First-principles data

crystal, space group, case, theory, remark, result, measured
monoclinic Ca2Al3Ge(20-1) surface, "Cm, No. 8", slab: large, r2SCAN, -, r²SCAN adsorption energy of O -2.181 eV, -
tetragonal TaAu5, "P4/mmm, No. 123", -, r2SCAN, -, calculated E_gap 0.00 eV, -
cubic ZrZn(100) surface, "Pm-3m, No. 221", -, r2SCAN, "on the Zr side of (100), next to Zr", dissociation barrier of adsorbed NH3 (r2SCAN) 0.43 eV; DFT-r2SCAN energy of side-by-side NH3 dissociation products -3.11 eV; r2SCAN saddle-point energy for NH3 dissociation -0.826 eV, -
monoclinic Ta2S3, "P21/m, No. 11", -, r²SCAN+rVV10, -, net spin moment 0.00 μ_B/atom, -
GaAl7O12, R-3, interstitial Mg, "r²SCAN, against HSE06's band edges", -, "deepest defect transition level, from the nearer of the VBM and CBM 1.77 eV", -
triclinic BaSr7Cr8O32(100) surface, "P1, No. 1", spin-restricted, r2SCAN, -, surface energy 0.37 J/m^2, -
TaNiB, Cmcm, -, r²SCAN+rVV10, -, heat of formation -0.65 eV/atom, -
IrSbS, Pca21, -, r²SCAN+rVV10, -, ρ 10.36 g cm⁻³; decomposition energy ΔEd (compound minus competing phases) -117 meV per atom; atomization energy per atom 5.09 eV/atom, "IrSbS (tolovkite, P213): density 10.5 g/cm³"
orthorhombic scandium monogermanide (ScGe), "Cmcm, No. 63", (101) surface, r2SCAN, -, vacuum work function 4.10 eV, -
hafnon (hafnium(IV) silicate), -, -, evGW0 from r²SCAN, -, minimum vertical QP gap in eigenvalue-only self-consistent GW with fixed W (evGW0) 8.96 eV, -
orthorhombic LaZn3Ge(131) surface, "Cmcm, No. 63", -, r2SCAN, -, vacuum work function 3.79 eV, -
CdZn4Se5, I-4m2, -, r²SCAN+rVV10, -, V/N 23.5 Å3/atom, -